Simulation summary

Within r²SCAN, for the best-conducting or the mean polarisation, Ba2PdAl7 [P4mm] (remark: above a zero of ε1 at 1.13 eV that is too damped to count) is found to have an energy ħω_pl of the lowest plasma resonance (highest-conductivity or mean polarisation) of 11.80 eV.

Li5VO2F4 [P-3m1] was studied in r²SCAN+U, where its volume equals 8.4 Å^3/atom.